a shorted capacitor of polar (Pca21) Hf0.5Zr0.5O2 (001) between W(110) electrodes, 8 cation planes thick, ordered alloy, bcc W strained to fit the film, abrupt single-domain model, polarization counted from cubic fluorite, with 1/2 O removed for each outermost cation at its top interface, at the top electrode by PBEsol with a finer k-mesh on r2SCAN+rVV10 geometries (remark: the same calculation in r2SCAN+rVV10 missed its lab check; includes any change in the interface's bonding) → change in the interfacial barrier E_C − E_F on ferroelectric switching (P away from minus toward the electrode) 0.33 eV
MFM capacitor at V = 0 (film: Pca21 Hf0.5Zr0.5O2 (001), both electrodes: Mo (110)), 8 cation planes thick, ordered alloy, bcc Mo strained to fit the film, abrupt single-domain model, polarization counted from cubic fluorite, with Al in place of the metal of the electrode's first plane at its top interface, at the top electrode by PBEsol with a finer k-mesh on r2SCAN+rVV10 geometries (remark: the same calculation in r2SCAN+rVV10 missed its lab check; an electrode reconstructed; includes any change in the interface's bonding) → change in the interfacial barrier E_C − E_F on ferroelectric switching (P away from minus toward the electrode) 0.63 eV
a shorted capacitor of polar (Pca21) Hf0.5Zr0.5O2 (001) between O-ended IrO2(100) electrodes, 8 cation planes thick, ordered alloy, rutile IrO2 strained to fit the film, abrupt single-domain model, polarization counted from cubic fluorite, with 1/2 O added and 1/2 H added for each outermost cation at its top interface, at the top electrode by spin-polarized r2SCAN+rVV10 on geometries relaxed without spin (remark: the same calculation in r2SCAN+rVV10 missed its lab check; sensitive to spin; includes any change in the interface's bonding) → change in the interfacial barrier E_C − E_F on ferroelectric switching (P away from minus toward the electrode) 0.06 eV
Pca2_1 Hf0.5Zr0.5O2(111) ferroelectric capacitor with Ir(111) electrodes under short-circuit boundary conditions, 6 cation planes thick, ordered alloy, fcc Ir strained to fit the film, abrupt single-domain model, polarization counted from cubic fluorite, with 1/2 N added for each outermost cation at its top interface, at the top electrode by r2SCAN+rVV10 (remark: this method missed its lab check; includes any change in the interface's bonding) → change in the interfacial barrier E_C − E_F on ferroelectric switching (P away from minus toward the electrode) 0.53 eV, λ_eff of the electrode/film interface 0.078 angstrom